According to r²SCAN+rVV10, AlMe2Cl adsorbed on Ge(110), with one H on each top Ge atom (coverage 0.74 per nm², intact) has a total Bader charge summed over the adsorbate atoms, net of nuclear charge of -0.01 e and an adsorption-induced vacuum level shift of 0.39 eV.

At the HSE06 on r²SCAN geometries level, an O atom (bonded to 1 In, 1 Ga and 1 Zn; 3.74 Å from the defect) at interstitial H (charge -1; as a hydroxyl; nearest metals In at 2.6 Å, In at 2.6 Å, In at 2.8 Å, Zn at 3.1 Å and In at 3.2 Å) in amorphous In-Ga-Zn-O (In:Ga:Zn = 2:2:1) (remark: such values missed their lab check; a learned potential made the glass; metals trap two of the electrons, and in HSE06 such forms are almost never as stable as charge +1; includes a lasting rearrangement of the glass) shows an oxygen-17 quadrupolar coupling C_Q of 5.44 MHz.

According to DD-RSH-CAM, lanthanum substituting for scandium in cubic Sc2O3 [Ia-3] (substitutional site 8a, coordination number 6 with O ligands, mean bond length at the site 2.12 Å) has a d_NN(La–O) at q = +2 of 2.25 Å, an off-center displacement of La (charge state +2) of 0.70 Å, a d_NN(La–O) at q = +1 of 2.33 Å, an off-center displacement of La (charge state +1) of 0.04 Å, a d_NN(La–O) at q = 0 of 2.34 Å and an off-center displacement of La (charge state 0) of 0.01 Å.

According to PBE0-D3(BJ)//ωB97X-D3(BJ), the gas-phase dissociative ionization e⁻ + Hf(EtCp)(NMe2) → Hf(EtCp) + NMe2⁺ + 2 e⁻ (remark: not checked against measurements; a ground state's spin is unsure; the ion is taken intact, though it has a lower isomer) has a thermochemical threshold at 0 K of 12.46 eV.

At the transition-state theory on optB88-vdW//r²SCAN+rVV10 level, HfCl4 adsorbed on hydroxylated m-ZrO2(-111) surface (4.5 bridging OH/nm²) (1.33 nm² surface unit cell, gas-phase pressure of 10 Pa) (remark: not checked against measurements; includes a rearrangement of the surface) shows a log10 of the equilibrium site occupancy (fraction of sites) by the intact molecule at 250 °C, neglecting reactions of 0.0.

According to LAK on r²SCAN geometries, an H atom (of a hydroxyl; nearest O at 0.984 and 1.81 Å; its O has Zn at 2.20 Å (which has 6 O), In at 2.22 Å (5 O), Zn at 2.30 Å (4 O), In at 2.53 Å (5 O)) at interstitial H (charge -1; as a hydroxyl; nearest metals Zn at 2.2 Å, Zn at 2.7 Å, In at 2.7 Å, Zn at 2.7 Å and Zn at 2.8 Å) in amorphous In-Ga-Zn-O (In:Ga:Zn = 1:1:4) (remark: such values missed their lab check, which had only other elements; a learned potential made the glass; it may ionize in a larger cell; metals trap two of the electrons, and in HSE06 such forms are almost never as stable as charge +1) has an electric quadrupole coupling constant C_Q of the ²H nucleus of 0.240 MHz and an asymmetry parameter of the nuclear quadrupole interaction of 0.03.

At the scalar-relativistic ωB97M-V level, the Si + S system (two neutral atoms in free space) (lowest electronic state found, relative to the separated-atom limit) (remark: not checked against measurements) shows an E_int at R = 0.125 Å of 11287.2 eV, an E_int at R = 0.15 Å of 8266.8 eV, an E_int at R = 0.2 Å of 4799.5 eV, an E_int at R = 0.25 Å of 3016.5 eV, an E_int at R = 0.3 Å of 2032.6 eV and an E_int at R = 0.35 Å of 1457.9 eV.

According to RPBE//rev-vdW-DF2, Mo(N(CH3)2)4 adsorbed on Mo(111) (remark: the same calculation in rev-vdW-DF2 missed its lab check) has an adsorption energy (negative values indicate binding) of -0.41 eV and a formation energy taking Mo(s), CH4(g), NH3(g) and H2(g) as the reference states of 10.52 eV.

At the LDA level, monoclinic (P21/c) ZrO2 with Ga on 6.25% of the cation sites and compensating vacancies on 1.56% of the O sites (clamped to the polar phase's (001) plane at +3% biaxial strain, in its own lowest orientation, one quasi-random Zr30Ga2O63 cell) (remark: not checked against measurements) shows an average low-frequency dielectric constant at constant strain of 19.5, a low-frequency clamped dielectric constant normal to the film, long and twofold axes in-plane of 21.4, a tr(ε_∞)/3 of 5.20, a lowest eigenvalue of the clamped static dielectric tensor of 16.8, an intermediate principal value of the clamped static dielectric tensor of 20.2 and a highest principal component of the static clamped-strain permittivity of 21.6.

At the DD-PBE0 on r²SCAN geometries level, an interstitial Al in p-OSG (SiCOH), CH3/Si = 2/3 (ground-state site in each structural model, averaged over models) (remark: not checked against measurements; the glass is a bond-switching model) shows a (2+/+) CTL above the VBM of 3.02 eV and a (+/0) CTL above the VBM of 7.51 eV.

According to B3LYP-D4/C-PCM, the aqueous cleavage of the Si-O bond of Si(OH)F2-OSiH3 (a cluster model of SiO2) by F⁻ (2 further explicit waters, etchant at 1 mol/L, associative path) (remark: this method missed its lab check) has a free energy difference at 25 °C between the two points that fix the ωB97M-V barrier (upper minus lower) of 74.9 kJ mol⁻¹.

According to r2SCAN, an O atom (bonded to 4 In; 2.82 Å from the defect) at an O vacancy holding two H (charge 0; as two H on metals; the missing O was bonded to 2 In and 2 Zn; nearest metals Zn at 2.0 Å, In at 2.1 Å, In at 2.2 Å, Zn at 2.5 Å and Zn at 3.4 Å) in amorphous In-Ga-Zn-O (In:Ga:Zn = 2:1:1) (remark: not checked against measurements; a learned potential made the glass; with the core hole its sign may differ) has an initial-state contribution to the O 1s binding energy shift from the average over O atoms in the defect-free film of 0.07 eV and a defect-induced initial-state shift in the O 1s binding energy of the same atom of 0.09 eV.